{"formula": "Ba1 Cu1 Zn2", "sg": "R3m, No. 160", "xc": "r2SCAN meta-GGA", "remark": "metallic, and in good metals electrons carry most of the heat", "electron thermal conductivity ke at 300 K (WF law) [W/(m K)]": 25, "ratio of bulk to shear moduli (K/G)": 3.41, "speed of longitudinal sound waves [km s⁻¹]": 3.36, "transverse sound velocity [km s⁻¹]": 1.54, "average acoustic velocity [km s⁻¹]": 1.74, "Debye temperature (ΘD) [K]": 181, "κph,min [W/(m K)]": 0.44}
{"formula": "Al3 Pd2 Sm1", "sg": "P6/mmm, No. 191", "xc": "r2SCAN meta-GGA", "remark": "metallic, and in good metals electrons carry most of the heat", "electron thermal conductivity ke at 300 K (WF law) [W/(m K)]": 49, "ratio of bulk to shear moduli (K/G)": 1.83, "speed of longitudinal sound waves [km s⁻¹]": 5.50, "transverse sound velocity [km s⁻¹]": 3.09, "average acoustic velocity [km s⁻¹]": 3.44, "Debye temperature (ΘD) [K]": 392, "κph,min [W/(m K)]": 0.95}
{"formula": "MoPt4", "sg": "I4/m", "xc": "r2SCAN meta-GGA", "remark": "metallic, and in good metals electrons carry most of the heat", "electron thermal conductivity ke at 300 K (WF law) [W/(m K)]": 27, "ratio of bulk to shear moduli (K/G)": 2.46, "speed of longitudinal sound waves [km s⁻¹]": 4.79, "transverse sound velocity [km s⁻¹]": 2.46, "average acoustic velocity [km s⁻¹]": 2.76, "Debye temperature (ΘD) [K]": 331, "κph,min [W/(m K)]": 0.88}
{"formula": "C15 HfFe2", "sg": "Fd-3m, No. 227", "xc": "r2SCAN meta-GGA", "remark": "metallic, and in good metals electrons carry most of the heat", "PBEsol Wiedemann-Franz electronic thermal conductivity κel at 300 K [W/(m K)]": 37, "ratio of bulk to shear moduli (K/G)": 1.60, "speed of longitudinal sound waves [km s⁻¹]": 5.05, "transverse sound velocity [km s⁻¹]": 2.95, "average acoustic velocity [km s⁻¹]": 3.27, "Debye temperature (ΘD) [K]": 399, "κph,min [W/(m K)]": 1.0}
{"formula": "Al1 Mo1 Ti2", "sg": "P4/mmm, No. 123", "xc": "r2SCAN meta-GGA", "remark": "metallic, and in good metals electrons carry most of the heat", "electron thermal conductivity ke at 300 K (WF law) [W/(m K)]": 27, "ratio of bulk to shear moduli (K/G)": 2.28, "speed of longitudinal sound waves [km s⁻¹]": 6.37, "transverse sound velocity [km s⁻¹]": 3.35, "average acoustic velocity [km s⁻¹]": 3.75, "Debye temperature (ΘD) [K]": 442, "κph,min [W/(m K)]": 1.1}
{"formula": "Hf1 Zr3", "sg": "Pmm2, No. 25", "xc": "r2SCAN meta-GGA", "remark": "metallic, and in good metals electrons carry most of the heat", "electron thermal conductivity ke at 300 K (WF law) [W/(m K)]": 18, "ratio of bulk to shear moduli (K/G)": 2.13, "speed of longitudinal sound waves [km s⁻¹]": 4.46, "transverse sound velocity [km s⁻¹]": 2.40, "average acoustic velocity [km s⁻¹]": 2.67, "Debye temperature (ΘD) [K]": 279, "κph,min [W/(m K)]": 0.63}
{"formula": "In2 Pd3 S2", "sg": "R-3m, No. 166", "xc": "r2SCAN meta-GGA", "remark": "metallic, and in good metals electrons carry most of the heat", "electron thermal conductivity ke at 300 K (WF law) [W/(m K)]": 12, "ratio of bulk to shear moduli (K/G)": 3.00, "speed of longitudinal sound waves [km s⁻¹]": 3.84, "transverse sound velocity [km s⁻¹]": 1.84, "average acoustic velocity [km s⁻¹]": 2.07, "Debye temperature (ΘD) [K]": 232, "κph,min [W/(m K)]": 0.59}
{"formula": "Al3 Cu2 Hf1 Ni1 Ti2", "sg": "Amm2, No. 38", "xc": "r2SCAN meta-GGA", "remark": "metallic, and in good metals electrons carry most of the heat", "electron thermal conductivity ke at 300 K (WF law) [W/(m K)]": 16, "ratio of bulk to shear moduli (K/G)": 1.82, "speed of longitudinal sound waves [km s⁻¹]": 6.10, "transverse sound velocity [km s⁻¹]": 3.44, "average acoustic velocity [km s⁻¹]": 3.82, "Debye temperature (ΘD) [K]": 463, "κph,min [W/(m K)]": 1.2}